zinc tin sulfide ZnSnS<sub>2</sub> [No. 187] / MACE-MPA-0 (machine-learned potential) (remark: doubtful: it includes the strain energy of another functional's geometry) / formation energy: -0.4 eV per atom
MoSeTe [No. 31] / PET-MAD-S 1.6 (machine-learned potential) / formation energy: -0.2 eV per atom
MnCdSb2S2 [Pm] / PBEsol (remark: doubtful) / formation energy: -0.2 eV per atom
HfVNi2 [P4/mmm] / r²SCAN (remark: doubtful: it includes the strain energy of another functional's geometry) / formation energy: -0.2 eV per atom
hafnium gold copper silicide Hf<sub>2</sub>AuCuSi<sub>4</sub> [No. 115] / PET-MAD-S 1.6 (machine-learned potential) / formation energy: -0.4 eV per atom
TaNbCN [No. 160] / r²SCAN / formation energy: -1.0 eV per atom
MoWS<sub>2</sub>Se<sub>2</sub> [No. 187] / MACE-MPA-0 (machine-learned potential) (remark: doubtful: it includes the strain energy of another functional's geometry) / formation energy: -0.7 eV per atom
TiSiC2 [P3m1] / MACE-MPA-0+D3(BJ) (machine-learned potential) / formation energy: -0.1 eV per atom
rutile-type zirconia / rSCAN (remark: doubtful: it includes the strain energy of another functional's geometry) / formation energy: -3.8 eV per atom; vs measured: ZrO2 (baddeleyite, P21/c): formation enthalpy -1097.5 kJ/mol (298 K)
Ni<sub>4</sub>SiTi<sub>3</sub> [No. 6] / PBE (remark: doubtful: it includes the strain energy of another functional's geometry) / formation energy: -0.5 eV per atom
BiSbTe<sub>3</sub> [No. 160] / r2SCAN+D4 / formation energy: -0.2 eV per atom
Na2ZrMoO6 [R3] / PBE (remark: doubtful: it includes the strain energy of another functional's geometry) / formation energy: -2.4 eV per atom
Ga<sub>2</sub>SeS [No. 156] / PBEsol+D3 (remark: doubtful: it includes the strain energy of another functional's geometry) / formation energy: -0.6 eV per atom
Nb<sub>2</sub>S<sub>3</sub>Se [No. 156] / PBE (remark: doubtful: it includes the strain energy of another functional's geometry) / formation energy: -1.0 eV per atom
Ga<sub>4</sub>SbAs<sub>3</sub> [No. 215] / MACE-MPA-0 (machine-learned potential) / formation energy: -0.3 eV per atom
Li<sub>16</sub>Ta<sub>2</sub>P<sub>8</sub>O [No. 148] / PBEsol / formation energy: -0.8 eV per atom
1T-vanadium ditelluride / PBE+D3(BJ) / formation energy: -0.3 eV per atom
2H-SiC [P63mc], started as wurtzite / r2SCAN+D4 (remark: doubtful: it includes the strain energy of another functional's geometry) / formation energy: -0.4 eV per atom; vs measured: SiC (cubic, F-43m): formation enthalpy -65 kJ/mol
bismuth arsenate [No. 65] / PBE / formation energy: -1.0 eV per atom; vs measured: BiAsO4 (phase not stated): formation enthalpy -795.21 kJ/mol, or -1.3736 eV/atom (298.15 K)
potassium copper vanadium nitride KCuVN<sub>2</sub> [No. 115] / LDA (remark: doubtful: it includes the strain energy of another functional's geometry) / formation energy: -0.5 eV per atom
CuCo2AlO4 [C2/m] / LDA / formation energy: -1.3 eV per atom
Cu<sub>5</sub>S<sub>3</sub>Se<sub>2</sub> [No. 160] / PET-OMat-S (machine-learned potential) / formation energy: -0.2 eV per atom
NbCo2Ni [Pmm2] / PET-OMat-S (machine-learned potential) / formation energy: 0.0 eV per atom
In3O4Cl [P4/mmm] / MACE-MPA-0 (machine-learned potential) / formation energy: -1.4 eV per atom